Calculated properties

1. Ti4Si3Ge (Pmmm), Nb substituting for Ti (site 1 of 2), 6.25% Nb: DFT-PBEsol a-axis lattice constant 3.614 Å, b-axis lattice constant 4.281 Å, c 7.553 Å, average distance from the dopant site to its 12 nearest neighbors 2.777 Å, volume change per atom 0.482 %
2. corundum-type Ti2O3 (R-3c, no. 167): DFT (r2SCAN) (remark: doubtful) density of electronic states g(E) within roughly 0.2 eV on either side of the Fermi level 0.367 states/eV per atom
3. Zn2Cd6S3Se5 (Cm): PET-OMat-S (machine-learned potential) formation energy from the elements -0.65 eV/atom
4. ordered CdS0.5Se0.25Te0.25 (Cm, no. 8): DFT (r2SCAN) theoretical energy gap 0.88 eV